{"formula": "IF5 (iodine(V) fluoride)", "sg": "I4mm, no. 107", "xc": "r²SCAN", "energy separation to the next band at the valence band maximum [eV]": 1.17, "smallest splitting between the lowest and next conduction bands near the conduction band minimum [eV]": 1.29, "smallest energy separation to the next band among states near the valence band maximum [eV]": 1.04}